{"compound": "Ir2Mn", "space_group": "C2/m", "method": "MACE-MPA-0 (machine-learned potential)", "remark": "not the ground state", "formation energy [eV per atom]": -0.14}
{"compound": "Sn4CuPd", "space_group": "P4/mmm", "method": "HSE06 hybrid DFT", "density of states within about 0.2 eV of the Fermi level [states/eV per atom]": 0.330}
{"compound": "GaBPAs", "space_group": "R3m", "system": "under biaxial strain of +2.4% in the (0001) plane", "method": "PET-MAD-S 1.6 (machine-learned potential)", "lowest optical phonon at the zone centre (negative if imaginary) [cm⁻¹]": 104.7}
{"compound": "Ag2PbGeO4", "space_group": "I222", "method": "TPSS", "remark": "doubtful: it includes the strain energy of another functional's geometry", "formation energy [eV per atom]": -0.87}